Computed values

| compound | functional | minimum distance across the interface d<sub>min</sub> [angstrom] | potential step due to the interface dipole [eV] |
|---|---|---|---|
| Cu(100) on LiF(100) | r²SCAN+rVV10 | 2.66 | 0.986 |
| Ti(0001) on rhombohedral Al<sub>2</sub>O<sub>3</sub>(01-12) | r²SCAN+rVV10 | 2.02 | 1.94 |